Computed values

V_Nb^{×} (next to 12 Co, 1 Mo and 3 Nb) in Nb3MoCo8 (space group P3m1) (pure-element reservoirs, 36-atom supercell) was studied in r2SCAN, where its formation enthalpy equals 2.54 eV.
Within mBEEF, Zn_i^{×} in Mg3Cd3Zn2S8 (space group P-4) (pure-element reservoirs, 32-atom supercell) (remark: doubtful: it includes the strain energy of another functional's geometry) is found to have a formation enthalpy of 3.14 eV.
Ag_La^{×} in LaAg2O4 (space group C2/c) (pure-element reservoirs, 28-atom supercell) was studied in HSE06 (remark: doubtful: it includes the strain energy of another functional's geometry), where its formation enthalpy equals 9.59 eV.
Within HSE06, Pb_Hg^{×} in Pb2HgS2I2 (space group C2/m) (pure-element reservoirs, 35-atom supercell) (remark: doubtful: it includes the strain energy of another functional's geometry) is found to have a formation enthalpy of 0.13 eV.
A neutral N interstitial in Nb2Ti3C5 (space group R-3m) (40-atom cell, from the pure elements) was studied in r2SCAN, where its formation enthalpy equals 3.46 eV.
Within r2SCAN, a neutral Si-on-C antisite in CeCr2CSi2 (space group P4/mmm) (24-atom cell, from the pure elements) is found to have a formation enthalpy of 1.81 eV.
Te_As^{×} in La2AsTe (space group P4/mmm) (pure-element reservoirs, 32-atom supercell) was studied in r2SCAN+SOC (remark: doubtful: it includes the strain energy of another functional's geometry), where its formation enthalpy equals -0.20 eV.
Within LDA, V_Se^{×} in Cd3Zn3S4Se2 (space group P-4m2) (pure-element reservoirs, 24-atom supercell) (remark: doubtful: it includes the strain energy of another functional's geometry) is found to have a formation enthalpy of 3.19 eV.
Within rVV10, Nb_i^{×} in NbSeBr3 (space group P2/c) (pure-element reservoirs, 40-atom supercell) is found to have a formation enthalpy of 0.71 eV.
Within r2SCAN+SOC, Vac_Hf^{×} in VHfNbC3 (space group P3m1) (pure-element reservoirs, 24-atom supercell) is found to have a formation enthalpy of 6.69 eV.
Mo_Al^{×} (next to 7 Mo and 5 Nb) in Nb5Mo7Pt2Al2 (space group Pm) (pure-element reservoirs, 32-atom supercell) was studied in HSE06 (remark: doubtful: it includes the strain energy of another functional's geometry), where its formation enthalpy equals 0.97 eV.
V_Au^{×} in Fr4AuCl3 (space group Cmmm) (pure-element reservoirs, 32-atom supercell) was studied in r2SCAN, where its formation enthalpy equals 0.68 eV.